Computed values

r2SCAN-D4/SMD//B3LYP-D4 with 12 explicit outer waters predicts that ligand substitution in water ([Bi(C2O4)(H2O)6]⁺ + C2O4²⁻ ⇄ [Bi(C2O4)2(H2O)4]⁻ + 2 H2O) (ligand, in any protonation state: oxalate) (remark: the same calculation in ωB97M-V/SMD missed its lab check; the method's mean absolute error on like measurements is 2.9 log units) has a log₁₀ K_bind (25 °C) of 4.5.
r2SCAN-D4/SMD//B3LYP-D4 with no outer waters gives the reaction [Cu(H2O)6]²⁺ + C9H6NO⁻ ⇌ [Cu(C9H6NO)(H2O)4]⁺ + 2 H2O in aqueous solution (ligand, in any protonation state: 8-hydroxyquinolinate) (remark: the same calculation in ωB97M-V/SMD missed its lab check; the method's mean absolute error on like measurements is 10.1 log units) a log₁₀ K_bind (25 °C) of 24.1.
ωB97M-V/SMD//B3LYP-D4 with no outer waters predicts that the aqueous-phase conversion of [Mo(H2O)6]³⁺ to [Mo(C6H4O2)(H2O)4]⁺ by uptake of C6H4O2²⁻ and loss of 2 H2O (ligand, in any protonation state: catecholate) (remark: this method missed its lab check; the method's mean absolute error on like measurements is 9.3 log units; a structure keeps a stray imaginary mode) has a log₁₀ K_bind (25 °C) of 41.1 and a standard Gibbs free energy of reaction at 25 °C of -234.8 kJ mol⁻¹.
LC-ωPBE-D3(BJ)/SMD//B3LYP-D4 with no outer waters gives the aqueous equilibrium [Au(H2O)4]³⁺ + C10H12N2O8⁴⁻ ⇌ [Au(C10H13N2O8)(OH)]⁻ + 3 H2O (ligand, in any protonation state: ethylenediaminetetraacetate) (remark: the same calculation in ωB97M-V/SMD missed its lab check; the method's mean absolute error on like measurements is 10.4 log units) a log₁₀ K_bind (25 °C) of 84.3.
PBE0-D3(BJ)/SMD//B3LYP-D4 with 12 explicit outer waters gives the reaction [Ir(H2O)6]³⁺ + C6H4N3⁻ ⇌ [Ir(C6H5N3)(OH)(H2O)4]²⁺ + H2O in aqueous solution (ligand, in any protonation state: benzotriazole) (remark: the same calculation in ωB97M-V/SMD missed its lab check; the method's mean absolute error on like measurements is 3.3 log units) a log₁₀ K_bind (25 °C) of 15.4.
PBE0-D3(BJ)/SMD//B3LYP-D4 with 12 explicit outer waters gives the aqueous equilibrium [Mn(C2H8N2)(H2O)4]²⁺ + C2H8N2 ⇌ [Mn(C2H8N2)2(H2O)2]²⁺ + 2 H2O (ligand, in any protonation state: ethylenediamine) (remark: the same calculation in ωB97M-V/SMD missed its lab check; the method's mean absolute error on like measurements is 3.3 log units; a structure keeps a stray imaginary mode) a log₁₀ K_bind (25 °C) of 6.2.
PBE0-D3(BJ)/SMD//B3LYP-D4 with 12 explicit outer waters predicts that the reaction [Cu(H2O)6]²⁺ + C6H5O3⁻ ⇌ [Cu(C6H5O3)(H2O)4]⁺ + 2 H2O in aqueous solution (ligand, in any protonation state: maltolate) (remark: the same calculation in ωB97M-V/SMD missed its lab check; the method's mean absolute error on like measurements is 3.3 log units) has a log₁₀ K_bind (25 °C) of 11.7.
ωB97M-V/SMD//B3LYP-D4 with 12 explicit outer waters predicts that the aqueous equilibrium [Ce(C2O4)(H2O)7]⁺ + C2O4²⁻ ⇌ [Ce(C2O4)2(H2O)4]⁻ + 3 H2O (ligand, in any protonation state: oxalate) (remark: this method missed its lab check; the method's mean absolute error on like measurements is 2.5 log units) has a log₁₀ K_bind (25 °C) of 3.7 and a standard Gibbs free energy of reaction at 25 °C of -21.4 kJ mol⁻¹.
LC-ωPBE-D3(BJ)/SMD//B3LYP-D4 with no outer waters gives the aqueous-phase ligand exchange equilibrium [Ru(C6H5N3)(H2O)5]³⁺ + C6H5N3 ⇄ [Ru(C6H5N3)2(H2O)4]³⁺ + H2O (ligand, in any protonation state: benzotriazole) (remark: the same calculation in ωB97M-V/SMD missed its lab check; the method's mean absolute error on like measurements is 10.4 log units) a log₁₀ K_bind (25 °C) of 8.1.
PBE0-D3(BJ)/SMD//B3LYP-D4 with no outer waters predicts that the aqueous equilibrium [Bi(C3H4N2)(H2O)7]³⁺ + C3H4N2 ⇌ [Bi(C3H4N2)2(H2O)6]³⁺ + H2O (ligand, in any protonation state: imidazole) (remark: the same calculation in ωB97M-V/SMD missed its lab check; the method's mean absolute error on like measurements is 10.0 log units) has a log₁₀ K_bind (25 °C) of 2.8.
PBE0-D3(BJ)/SMD//B3LYP-D4 with no outer waters gives the aqueous binding of C2H6O7P2²⁻ to [VO(H2O)5]²⁺ yielding [VO(C2H6O7P2)(H2O)3] + 2 H2O (ligand, in any protonation state: 1-hydroxyethane-1,1-diphosphonate) (remark: the same calculation in ωB97M-V/SMD missed its lab check; the method's mean absolute error on like measurements is 10.0 log units) a log₁₀ K_bind (25 °C) of 21.1.
ωB97M-V/SMD//B3LYP-D4 with 12 explicit outer waters predicts that the formation of [Pt(C3H2O4)2]²⁻ from [Pt(C3H2O4)(H2O)2] and C3H2O4²⁻ with release of 2 H2O in aqueous solution (ligand, in any protonation state: malonate) (remark: this method missed its lab check; the method's mean absolute error on like measurements is 2.5 log units) has a log₁₀ K_bind (25 °C) of 6.4 and a standard Gibbs free energy of reaction at 25 °C of -36.6 kJ mol⁻¹.